Simulation summary

Task: estimate the r2SCAN result for lapieite (CuNiSbS3).
Answer: ion-clamped dielectric constant 18.4, ionic dielectric constant ε_ion 7.90, index of refraction 4.28, birefringence 0.513, reflectance R (hν < E_g) 0.386 and clamped-ion polarisability 22.9 Å³ per formula unit

Task: estimate the r2SCAN with spin–orbit coupling result for p-type carriers in NaBa3BiO6 in R-3c.
Answer: 900 K Seebeck coefficient when doped to 1e+18 carriers per cubic centimeter 831 uV/K, 900 K Seebeck coefficient when doped to 1e+19 carriers per cubic centimeter 632 uV/K, 900 K Seebeck coefficient when doped to 1e+20 carriers per cubic centimeter 434 uV/K and 900 K Seebeck coefficient when doped to 1e+21 carriers per cubic centimeter 239 uV/K